{"formula": "fluorinated anatase TiO2(101), with 5.2 terminal F and 5.2 bridging F per nm², after replacing 3.4 O per nm² by 2 F each", "case": "1.16 nm² cell", "xc": "r2SCAN+rVV10", "remark": "a rebuilt layer, which a real surface needn't reach", "mean Bader charge of lifted surface Ti bonded to 2 F from the added atoms, before modification [e]": 2.42, "average Bader atomic charge after the modification, for lifted surface Ti bonded to 2 of the added F [e]": 2.48, "mean length of the intact back bonds to F before the modification (lifted surface Ti bonded to 2 F of the added atoms) [Å]": 1.991, "mean length of the intact back bonds to F after the modification (lifted surface Ti bonded to 2 F of the added atoms) [Å]": 2.061}
{"formula": "hydroxylated bixbyite Y2O3(111) with a bridging OH coverage of 3.1 per nm², in which 3.1 OH per nm² have been replaced by Br", "case": "1.94 nm² cell", "xc": "r2SCAN+rVV10", "mean net atomic charge (Bader) before modification, surface Y that gains 1 added Br neighbors [e]": 2.22, "q_Y from Bader analysis, averaged over surface Y with 1 bonded added Br, after modification [e]": 2.20, "d_bb(Y–O), mean over intact back bonds, before modification, surface Y bonded to 1 added Br [angstrom]": 2.277, "final mean length of surviving Y–O back bonds at surface Y coordinated by 1 added Br [angstrom]": 2.267}
{"formula": "initially bare α-quartz SiO2(0001), closed by siloxane bridges, after replacing 7.0 O per nm² by S", "case": "1.44 nm² cell", "xc": "r2SCAN+rVV10", "mean Bader charge of lifted surface Si bonded to 3 S from the added atoms, before modification [e]": 3.35, "average Bader atomic charge after the modification, for lifted surface Si bonded to 3 of the added S [e]": 2.93, "average length of the intact Si–O back bonds before surface modification (lifted surface Si bonded to 3 added S) [angstrom]": 1.613, "mean bond length after surface treatment for the retained back bonds to oxygen of a lifted surface silicon atom binding 3 added S [angstrom]": 1.626}
{"formula": "AlN(10-10):OH,H (one OH per top Al, one H per top N) with 6.5 OH nm⁻² → Br", "case": "0.93 nm² cell", "xc": "r2SCAN+rVV10", "remark": "the starting surface has a lower form", "mean net atomic charge (Bader) before modification, surface Al that gains 1 added Br neighbors [e]": 2.52, "q_Al from Bader analysis, averaged over surface Al with 1 bonded added Br, after modification [e]": 2.47, "d_bb(Al–N), mean over intact back bonds, before modification, surface Al bonded to 1 added Br [angstrom]": 1.893, "final mean length of surviving Al–N back bonds at surface Al coordinated by 1 added Br [angstrom]": 1.892}
{"formula": "F-covered Rh(100) at a coverage of 27.9 F atoms/nm², starting from the clean surface", "case": "1.15 nm² cell", "xc": "r2SCAN+rVV10", "remark": "a rebuilt layer, which a real surface needn't reach; its electronic state is in doubt; r2SCAN+rVV10's magnetism here may be an artefact", "mean Bader charge of lifted surface Rh bonded to 6 F from the added atoms, before modification [e]": -0.04, "average Bader atomic charge after the modification, for lifted surface Rh bonded to 6 of the added F [e]": 1.65, "initial (pre-modification) average length of the surviving Rh–Rh back bonds of a lifted surface Rh that gains 6 F from the added atoms [angstrom]": 2.678, "post-modification mean bond distance of intact back bonds to Rh for lifted surface Rh coordinated by 6 added F [angstrom]": 2.866}
{"formula": "GaN(0001) with 75% of the surface Ga atoms terminated by OH and 25% by H2O, after adsorption of 7.6 HF/nm²", "case": "1.05 nm² cell", "xc": "r2SCAN+rVV10", "remark": "a rebuilt layer, which a real surface needn't reach; the polar slab has an unscreened field; the starting surface has a lower form", "mean Bader charge of lifted surface Ga bonded to 2 F from the added atoms, before modification [e]": 1.74, "average Bader atomic charge after the modification, for lifted surface Ga bonded to 2 of the added F [e]": 2.11, "average length of the intact Ga–N back bonds before surface modification (lifted surface Ga bonded to 2 added F) [angstrom]": 1.945, "mean bond length after surface treatment for the retained back bonds to nitrogen of a lifted surface gallium atom binding 2 added F [angstrom]": 2.009}
{"formula": "hydroxylated MgO(111), with 13.1 bridging OH per nm², after replacing 13.1 OH per nm² by Br", "case": "0.92 nm² cell", "xc": "r2SCAN+rVV10", "remark": "a rebuilt layer, which a real surface needn't reach", "mean Bader charge of lifted surface Mg bonded to 4 Br from the added atoms, before modification [e]": 1.75, "average Bader atomic charge after the modification, for lifted surface Mg bonded to 4 of the added Br [e]": 1.70}
{"formula": "restructured clean m-ZrO2(001) after adsorption of 11.2 HF molecules per nm²", "case": "1.07 nm² cell", "xc": "r2SCAN+rVV10", "remark": "a rebuilt layer, which a real surface needn't reach", "mean net atomic charge (Bader) before modification, surface Zr that gains 2 added F neighbors [e]": 2.62, "q_Zr from Bader analysis, averaged over surface Zr with 2 bonded added F, after modification [e]": 2.75, "d_bb(Zr–O), mean over intact back bonds, before modification, surface Zr bonded to 2 added F [angstrom]": 2.133, "final mean length of surviving Zr–O back bonds at surface Zr coordinated by 2 added F [angstrom]": 2.200}
{"formula": "N-covered W(110) at a coverage of 4.7 N atoms/nm², starting from the clean surface", "case": "0.85 nm² cell", "xc": "r2SCAN+rVV10", "mean net atomic charge (Bader) before modification, surface W that gains 1 added N neighbors [e]": -0.07, "q_W from Bader analysis, averaged over surface W with 1 bonded added N, after modification [e]": 0.39, "mean W–W back-bond length before modification, for back bonds that stay intact, surface W bonded to 1 of the added N [angstrom]": 2.717, "mean interatomic distance along intact W–W back bonds in the modified surface, for surface W binding 1 added N [angstrom]": 2.732}